DFT results

Calculations on Cu₃Al₅ [C2/m] with DFT-PBEsol yield an enthalpy of formation of -0.11 eV/atom.
Calculations on YSc₂Ga₂N₅ [R3m] with DFT-PBEsol yield an enthalpy of formation of -1.22 eV/atom.
With rev-vdW-DF2, we obtain for Hf2TiSe3Te3 [P3m1] an enthalpy of formation of -1.04 eV/atom.
Calculations on V₅Cr₃ [P4/mmm] with DFT-PBEsol yield an enthalpy of formation of -0.07 eV/atom.
Calculations on TaFe₃ [Fm-3m] with DFT (LDA) (remark: doubtful: it includes the strain energy of another functional's geometry) yield an enthalpy of formation of -0.14 eV/atom.
With DFT-HSE06, we obtain for ZrSi₄C₅ [P3m1] (remark: doubtful: it includes the strain energy of another functional's geometry) an enthalpy of formation of -0.14 eV/atom.
With PET-MAD-S 1.6 (machine-learned potential), we obtain for Ta₂Ag [Fmmm] (remark: doubtful: it relaxed to a cell whose proportions differ from the given one's by over 8%) an enthalpy of formation of 0.15 eV/atom.
With MACE-MPA-0 (machine-learned potential), we obtain for Y₃Ni₄Si₄ [Immm] an enthalpy of formation of -0.79 eV/atom.